Calculated properties

When BaCaMg [I4mm] is calculated with r²SCAN+SOC, the N(E) within ~0.4 eV of EF is 1.032 states/eV per atom.
We ran rev-vdW-DF2 on neutral Mg_Ni in Mg2Ni3Si Laves phase (supercell of 24 atoms) and found that its N(E) within ~0.4 eV of EF is 0.421 states/eV per atom.
We ran r²SCAN on rhombohedral Pd3Se4 [R-3m, no. 166] and found that its N(E) within ~0.4 eV of EF is 0.379 states/eV per atom.
When neutral H_i in cubic TaRhCu4 [F-43m, no. 216] (supercell of 24 atoms) is calculated with N12, the N(E) within ~0.4 eV of EF is 0.368 states/eV per atom.
When orthorhombic Ca2AgCu4As3 [C222, no. 21] is calculated with HSE03, the N(E) within ~0.4 eV of EF is 0.238 states/eV per atom.
We ran rVV10 on Sb substituting for Sn (site 2 of 4) in VSn4S3Se7 [P3m1] (1 in 12) and found that its N(E) within ~0.4 eV of EF is 0.325 states/eV per atom, its degree of spin polarisation around EF is 48.83 % and its highest spin moment of any atom is 1.518 μB.
When monoclinic BaSrAgB2S6 [Cm, no. 8] is calculated with GGA-PBEsol, the N(E) within ~0.4 eV of EF is 0.142 states/eV per atom.
We ran r²SCAN on a neutral Al vacancy (next to 6 Al, 3 Cu and 3 Ni) in Ni2CuAl2 [R3m] (35-atom cell) and found that its N(E) within ~0.4 eV of EF is 0.565 states/eV per atom.
When Pb substituting for Ga (site 2 of 3) in Y2PdAu3Ga4 [C222] (1 in 12) is calculated with r²SCAN+SOC, the N(E) within ~0.4 eV of EF is 0.444 states/eV per atom.
When Ti3IrCo2 [P-3m1] is calculated with r²SCAN, the N(E) within ~0.4 eV of EF is 0.575 states/eV per atom, the degree of spin polarisation around EF is 59.14 %, the modulus of rigidity (Hill average) is 90.74 GPa, the polycrystalline Young's modulus (Hill) is 234.6 GPa, the elastic stiffness c11 is 314.2 GPa and the elastic stiffness c12 is 130.2 GPa.
When Zn_Al (site 2 of 2) in D022 VAl3 (1-in-27 replacement) is calculated with r²SCAN+SOC, the N(E) within ~0.4 eV of EF is 0.298 states/eV per atom.
We ran GGA-PBEsol on Al_As in hexagonal Ta4C2SbAs [P-6m2, no. 187] (1-in-4 replacement) and found that its N(E) within ~0.4 eV of EF is 0.411 states/eV per atom.